crystal, space group, system, functional, remark, "equilibrium E_a for Ni-vacancy-assisted diffusion from the ground-state site, Ni-rich [eV]", "equilibrium activation energy Q for diffusion via Al vacancies in the Ni-rich limit, measured from its lowest-energy site [eV]", "equilibrium activation energy Q for diffusion via Ni vacancies in the Al-rich limit, measured from its lowest-energy site [eV]", "equilibrium E_a for Al-vacancy-assisted diffusion from the ground-state site, Al-rich [eV]"
cubic NiAl (nickel monoaluminide), No. 221, "dissolved Mg, chemical potentials bounded by the elemental phases or spontaneous vacancy formation, competing compounds not considered", RPBE on r2SCAN geometries, the same calculation in r2SCAN missed its lab check; this route is in doubt, 5.76, 2.50, 2.63, 3.54